α-cristobalite SiO2 cut along the (101) plane and hydroxylated to 4.9 Q³ Si–OH groups per nm², etch step (*O)3SiF + COF2(g) → (*O)2SiF2 + *OCOF (COF2 breaking the Si-O back bond), simulation box with 1.63 nm² in-plane area; rev-vdW-DF2//r²SCAN+rVV10 (remark: not checked against measurements); reactant adsorption energy (negative if bound) -0.41 eV; energy of the product state with respect to the non-interacting reactants 0.19 eV; ΔEr for the best of the sites examined (separated reactants to product) -0.01 eV
bare Si(001)-2×1 surface, reaction GeH3CH3(g) → GeH2CH3* + H* (dissociative adsorption) at neighbouring atoms of two dimers in one row (bare Si and bare Si), slab model with a 2.36 nm² lateral cell; HSE06-D3(BJ)//r²SCAN+rVV10 (remark: not checked against measurements); adsorption energy before reaction (negative if bound) -0.75 eV; energy of reaction from isolated reactants to product, at the best site identified -2.33 eV
β-Si3N4(0001) surface with 6.0 NH2/nm² and 6.0 NH/nm², reaction N-AlEt2* + NH3 → N-AlEt(NH2)* + C2H6 (co-reactant's ligand exchange; following N-H* + AlEt3 → N-AlEt2* + C2H6; the grafted Al is bonded to one N and two NH2 of the surface), slab model with a 1.50 nm² lateral cell; ωB97M-V//r²SCAN+rVV10 (remark: not checked against measurements); adsorption energy before reaction (negative if bound) -0.34 eV; E(separated products) − E(separated reactants) -0.96 eV; reaction energy from separated reactants to separated products, best site found -1.17 eV; ΔE_rxn from the separated reactants to the adsorbed products, prior to desorption -1.22 eV; desorption energy of the volatile product 0.26 eV
Ge(111) with a single chlorine atom chemisorbed on each first-layer germanium atom, etch step (*Ge)3GeCl + NH3(g) → (*Ge)3Ge(NH2) + HCl(g) (NH3 replacing Cl), simulation box with 1.25 nm² in-plane area; rev-vdW-DF2//r²SCAN+rVV10 (remark: not checked against measurements); reactant adsorption energy (negative if bound) -0.12 eV
(0001) face of 4H-SiC with one fluorine atom bonded to every surface silicon atom, etch step (*C)3SiF + H(g) → (*C)2SiHF + *C• (H• breaking the Si-C back bond, from the Si side), simulation box with 0.98 nm² in-plane area; rev-vdW-DF2//r²SCAN+rVV10 (remark: not checked against measurements; on the hexagonally stacked one of this polytype's two terraces); reactant adsorption energy (negative if bound) -0.04 eV; energy of the product state with respect to the non-interacting reactants 0.77 eV
Cl/Si(001)-(2×1), reaction SiCl2(g) + Cl* → SiCl3* (insertion in a surface bond) at a surface Ge atom next to Si, slab model with a 2.36 nm² lateral cell; RPBE//r²SCAN+rVV10 (remark: not checked against measurements); adsorption energy before reaction (negative if bound) 0.15 eV; overall reaction energy, from the separated reactants to the product -0.64 eV
hydroxylated monoclinic HfO2(-111), with 2.3 terminal OH and 2.3 bridging OH per nm², reaction O-H* + Hf(MeCp)2Me(OMe) → O-Hf(MeCp)2Me* + MeOH (first ligand exchange), 1.31 nm² cell; HSE06-D3(BJ)//r²SCAN+rVV10 (remark: not checked against measurements); adsorption energy before reaction (negative if bound) -1.85 eV; E(separated products) − E(separated reactants) -1.32 eV; ΔE_rxn from the separated reactants to the adsorbed products, prior to desorption -1.54 eV; desorption energy of the volatile product 0.22 eV
AlN(0001)-(2×2)-Al_ad, clean surface, reaction C3H8(g) → CH(CH3)2* + H* (dissociative adsorption; CH(CH3)2 goes to the Al rest atom and H to the Al adatom) at an adatom and the nearest rest atom (bare Al and bare Al), slab model with a 1.00 nm² lateral cell; r²SCAN+rVV10 (remark: not checked against measurements); adsorption energy before reaction (negative if bound) -0.30 eV; overall reaction energy, from the separated reactants to the product -0.51 eV; energy of reaction from isolated reactants to product, at the best site identified -0.78 eV